Computed values

* amorphous 21.8La2O3-39.4HfO2-19Al2O3-19.7TiO2 (mol%): r2SCAN (remark: a learned potential made the glass) static dielectric constant 17.8
* amorphous As30Ge9Se61: r2SCAN (remark: a learned potential made the glass) static dielectric constant 10.4